First-principles data

Task: estimate the r²SCAN+SOC result for Zr substituting for Ta in Ta2NbN3 (R32) (1 in 8) (remark: doubtful: it includes the strain energy of another functional's geometry).
Answer: substitution energy -0.20 eV